compound & case & theory & remark & result \\
\hline
ferroelectric o-phase (Pca21) Hf0.5Zr0.5O2 (001) layer between two grounded W (110) contacts & 8 cation planes, ordered alloy, bcc W strained to fit the film, single-domain abrupt model, P vs cubic fluorite, P↑ (bottom to top), one added H atom between cation planes 1 and 2 from the bottom, one per 79 Å², zero net charge, planes counted from the interface that P points away from & r2SCAN+rVV10 & not checked against measurements & out-of-plane polar cation–anion displacement δ_z in cation plane 2 0.31 Å; out-of-plane polar cation–anion displacement δ_z in cation plane 3 0.32 Å; out-of-plane polar cation–anion displacement δ_z in cation plane 4 0.32 Å; out-of-plane polar cation–anion displacement δ_z in cation plane 5 0.32 Å; out-of-plane polar cation–anion displacement δ_z in cation plane 6 0.33 Å; out-of-plane polar cation–anion displacement δ_z in cation plane 7 0.33 Å \\
OH-terminated α-cristobalite SiO2(101), 4.9 single SiOH/nm² & reaction O-SbBr2* + H2O → O-SbBr(OH)* + HBr (co-reactant's ligand exchange; following O-H* + SbBr3 → O-SbBr2* + HBr; the grafted Sb is bonded to one O of the surface), A = 1.63 nm² per surface cell & transition-state theory on r2SCAN+rVV10 & this method missed its lab check on barriers; a barrierless path may exist; a lower path may exist; the products lie above the transition state & base-10 logarithm of the rate constant (s⁻¹) at 300 °C, with the adsorbed state as the initial state 5.0; base-10 logarithm of the rate constant (s⁻¹) at 400 °C, with the adsorbed state as the initial state 6.0 \\
SiH3CH3 adsorbate on the Si-terminated (111) surface of CoSi2 precovered with 3.4 C₂H₅C₅H₄ per nm² & in-plane cell area 1.49 nm² & rev-vdW-DF2 & the layer has a lower arrangement that the search missed & net charge of the adsorbed species by Bader analysis 0.00 e; adsorption-induced work function shift Δφ 0.02 eV; highest harmonic wavenumber of the adsorbate 3028 cm^-1 \\
magnesium oxide (MgO) & complex formed by a missing O atom and N on the O site, charge 0, spin 1/2, about C2v symmetry, nucleus: Mg with 5 O at 2.02 to 2.09 Å, with the most spin, mean of 2 alike & DD-PBE0 on HSE06 geometries & the isotropic part lacks core polarization & isotropic part of the ²⁵Mg hyperfine tensor -13.6 MHz; b(²⁵Mg) = (A∥ − a)/2 -1.59 MHz \\
supported W_4 cluster on bare m-ZrO2(-111) & adsorbed without reacting with the surface & HSE06+D3(BJ)//r2SCAN+rVV10 & the same calculation in r2SCAN+rVV10 missed its lab check & E(heaped or upright) − E(flat-lying) 0.32 eV \\
gas-phase oxidative addition Mo(CH2CHCH2)Cp(CO) + HCl → MoH(CH2CHCH2)CpCl(CO) & - & PW6B95-D3(BJ)//ωB97X-D3(BJ) & the same calculation in ωB97M-V missed its lab check on transition metals' reaction enthalpies; a species has a lower, rearranged form; the path may end in a higher isomer of the product & Δ_rH(298 K) -130.8 kJ mol⁻¹ \\
germanium (Ge) & interstitial Co atom, at the measured lattice, charge +1, spin 1, about Td symmetry, nucleus: Co with 10 Ge at 2.52 to 2.85 Å, part of the defect and with the most spin & r2SCAN on HSE06 geometries & not checked against measurements & ⁵⁹Co nuclear quadrupole coupling constant 0.00 MHz \\
HfO2(001) (monoclinic, clean surface) & Cl atom (bonded to 2 Hf of the surface; Cl-surface Hf 2.51 to 2.79 Å) of reacted Si2Cl6 (split into Cl4Si2 (on O) and 2 × Cl (on Hf)), adsorption density 0.95 nm⁻² & r2SCAN ΔSCF on r2SCAN+rVV10 geometries & its lab check passed, but had no case like this; the surface is metastable, as it has a lower form; other products may be lower & Cl 2p3/2 binding energy (referenced to the vacuum level of the adsorbate-free surface, calibrated to one measured line) 204.89 eV \\
reaction MoO2(acac)2* → MoO2(CH3C(O)CC(CH3)O)(acac)* + H* on Mo(110) precovered with 1.7 acac per nm² & 1.75 nm² cell, acac: acetylacetonate & rev-vdW-DF2 & this method missed its lab check on clean surfaces' barriers; the barrier may be too high, as the path starts above the reactants' lowest state; the layer rearranges into a higher form than its reference, and a lower one may exist; the search may have missed a lower arrangement of the layer & E_a from the adsorbed reactant 0.92 eV; transition-state energy referenced to the vapour-phase reactant -4.52 eV; ΔE_TS relative to the clean surface (gas-phase reference for both) 0.88 eV \\
H-passivated Si(111) surface with one H bonded to each top-layer Si & band of the rock of CH3 bonded to Si (the higher in wavenumber of 2 such; 3 modes per cell) at the reacting site after the step Si-H* + SiMe3(NMe2) → Si-SiMe3* + HNMe2, in-plane cell area of 1.2 nm² & r2SCAN+rVV10 & the product may have lower forms & ω_harm (intensity-weighted mean) 850 cm^-1; ν̃_harm with H replaced by ²H 712 cm^-1 \\
NH3-assisted hydrolysis of the Si–H bond in SiF3-H in aqueous solution & associative pathway, 3 additional explicit waters, etchant concentration 1 mol/L & ωB97M-V/SMD//B3LYP-D4 & this method missed its lab check; no saddle was found, so a constrained structure stands in for it & E_el(TS1) − E_el(separated reactants) for Si–O bond formation with 2 H transfers -18.9 kJ mol⁻¹ \\
SiH3SiHSiH3(ads) on (Co,Si)-terminated CoSi(100) with CO(ads) already present at 3.4 nm⁻² & in-plane cell area 1.17 nm² & RPBE//rev-vdW-DF2 & the same calculation in rev-vdW-DF2 missed its lab check on clean surfaces; an adsorbate has partly split & ΔE_f [SiH4(g)/H2(g) reference] -1.56 eV; change in adsorbate binding energy from the clean surface (positive = weakened, negative = strengthened) 0.60 eV \\
aluminum nitride (AlN) & Ru on the Al site, charge 0, spin 1/2, about C1 symmetry, nucleus: Al with 4 N at 1.88 to 1.91 Å, 3.21 Å from the atom with the most spin & PBEsol on HSE06 geometries & - & aluminum-27 nuclear quadrupole coupling eQV_zz/h 3.02 MHz; net spin within the atom's Voronoi cell 0.004 electrons \\
the reaction Sc(cyclo[CCHCHCHCH])Cp2* → ScCp2* + cyclo[CCHCHCHCH]* on Sc/Si-terminated ScSi(010) (axes c < a < b) & - & rev-vdW-DF2 & this method missed its lab check; an adsorbate's ring lies on the surface, and has nearly left its metal; the saddle has no imaginary mode on a rigid slab; the barrier may be too low, as DFT didn't follow the whole path & E_a from the adsorbed reactant 0.94 eV \\
clean W(110) & band of the C-H stretch of CH3 bonded to Si and W (the lower in wavenumber of 2 such; 2 modes per cell) at the reacting site after the step SiMe3(NMe2) → SiMe3* + NMe2*, in-plane cell area of 1.1 nm² & rev-vdW-DF2 & not checked against measurements; the product may have lower forms & out-of-plane IR intensity per cell 0.3 km/mol \\
a-Ta3N5 & one Ar atom, at one cell's bottleneck, in a ring of 5 Ta and 5 N atoms, centred 1.68 Å from the nearest atom of the undisturbed glass, closest contact Ar to N 2.50 Å & PBE0-D3(BJ) on r2SCAN+rVV10 geometries & not checked against measurements; a learned potential made the glass; bonds of the glass change; a lower path may be missing & overall permeation barrier along the optimal minimum-energy path (MEP) through the glass, referenced to the isolated gas species 4.50 eV; diffusion activation energy E_D (maximum along the most favourable pathway through the glass, measured from the most stable site) 4.44 eV \\